First-principles data

According to r2SCAN+rVV10, one Cl2 molecule in amorphous SiO2 (densified) (at one cell's bottleneck, in a ring of 10 Si and 10 O atoms, centred 2.14 Å from the nearest atom of the undisturbed glass, closest contact Cl to O 2.39 Å, at the transition state) (remark: the glass is a bond-switching model; for the intact gas, which may also react with the glass) has a highest harmonic normal-mode frequency of the gas species with the glass network fixed of 540 1/cm, a harmonic wavenumber ν̃ of the 2nd highest guest mode in a rigid glass matrix of 290 1/cm, an ω_harm of the guest (3rd highest mode, fixed host) of 220 1/cm, a 4th highest harmonic normal-mode frequency of the gas species with the glass network fixed of 200 1/cm and a 5th highest harmonic normal-mode frequency of the gas species with the glass network fixed of 150 1/cm.